Simulation summary

PBE0@PBE run on beta-silicon nitride (P63/m) finished: calculated band gap = 6.39 eV [experiment: Si3N4 (amorphous): band gap 5.0 eV (298 K)]
DFT-PBEsol run on In4Ga2Se3S3, two-dimensional (2D) nanosheet (remark: doubtful: it includes the strain energy of another functional's geometry) finished: E_form = -0.50 eV per atom
PBE0@PBE run on SnGe2SiO8 (C2) finished: calculated largest E_g near the Fermi energy = 5.523 eV, calculated occupied-unoccupied gap = 5.523 eV
PET-OMAD-S (machine-learned potential) run on Hg3Zn3Se3Te2S (P31m) finished: Hill shear modulus = 17.75 GPa, modulus of elasticity (Hill average) = 47.80 GPa, highest zone-center phonon frequency of the computed cell = 275.7 cm^-1, mixing energy relative to HgZnSeTe and HgZnSeS in the P3m1 structure = -6.514 meV atom⁻¹, ν_H = 0.346, polycrystalline longitudinal sound velocity = 3.315 km/s